rev-vdW-DF2 predicts that the band of the Si-O stretch of OH bonded to Si (mixed with the Si-O stretch of O bonded to Ru and Si; the higher in wavenumber of 2 such; one mode per cell) at the reacting site before the step O-H* + O-Ru(EtCp)* → (O)2Ru* + EtCpH (earlier: Ru(EtCp)(dmpd) binds at O-H and loses dmpd as Hdmpd; dmpd = 2,4-dimethylpentadienyl) on amorphous SiO2 with a surface OH density of 4.1 nm⁻² (simulation cell of 1.5 nm²) (remark: such values missed their lab check in r2SCAN+rVV10; one small patch, and a learned potential made the glass) has a harmonic frequency ω of 1035 cm-1.
DFT-PBEsol predicts that the band of the skeletal bend at CH bonded to two C and Ru (mixed with the bend of CH bonded to two C and Ru; skeletal bend at Ru bonded to two C and 9 Ru; the higher in wavenumber of 2 such; one mode per cell) at the reacting site before the step C5H5* + H* → CpH (earlier: CpH dissociates at a bond to H) on uncovered (0001) face of ruthenium (simulation cell of 1.0 nm²) (remark: such values missed their lab check in r2SCAN+rVV10) has a harmonic frequency ω of 743 cm-1.
DFT-PBEsol predicts that the band of the bend of GeH bonded to three Ge (8 modes per cell) at the reacting site after the step Ge-H* + SiMe3(NMe2) → Ge-SiMe3* + HNMe2 on H-terminated Ge(111) (one H per surface Ge atom) (simulation cell of 1.2 nm²) (remark: the product may have lower forms) has an intensity-weighted mean harmonic frequency of 558 cm-1.
r2SCAN+rVV10 gives the band of the Si-H stretch of SiH bonded to three Si (the higher in wavenumber of 2 such; 3 modes per cell) at the reacting site after the step GaCl3(g) → GaCl2* + Cl* (at two bonded surface atoms (bare Si and bare Si)) on otherwise H-terminated Si(110) (simulation cell of 1.3 nm²) (remark: the product may have lower forms) an intensity-weighted mean harmonic frequency of 2179 cm-1, a band position with Morse anharmonic correction of 2101 cm-1 and a ν̃_harm with H replaced by ²H of 1567 cm-1.